amorphous HfO2 with a surface F density of 6.7 nm⁻², MoO2Cl2 adsorbed, 1.19 nm² cell by optB88-vdW//r2SCAN+rVV10 (remark: not checked against measurements; includes a rearrangement of the surface; one patch of a glass that a learned potential made; the slab has a lower form) => non-dissociative adsorption energy (negative if bound) -1.30 eV
methylated amorphous SiO2 (a model of SiOCH), with 2.8 Si-CH3 and 1.4 OH per nm², carrying the product of O-H* + Mo(cht)(CO)3 → O-Mo(CO)3(cht·H)*, reaction Mo(CO)3(cht·H)* + H2 → Mo(CO)2(cht·H)(H2)* + CO, 1.45 nm² cell by ωB97M-V//r2SCAN+rVV10 (remark: not checked against measurements; one patch of a glass that a learned potential made; the precursor's own reaction is doubtful; the slab may have a lower form) => reaction energy from the separated reactants to the adsorbed products 0.49 eV, net reaction energy with reactants and products at infinite separation 0.72 eV, byproduct desorption energy, E_des 0.23 eV